{"compound": "LiTlZnSe2", "space_group": "C2/m", "system": "(010) surface, 6.2 Å film", "method": "DFT-r2SCAN", "EA [eV]": 3.14}
{"compound": "(100)-oriented NbW8 surface", "space_group": "I4/mmm", "system": "film thickness 4.8 Å", "method": "DFT-r2SCAN", "avg. NN distance rNN [Å]": 2.625, "slab thickness d between the centres of the outermost atoms [Å]": 3.085, "minimum distance between any two atoms [Å]": 2.593}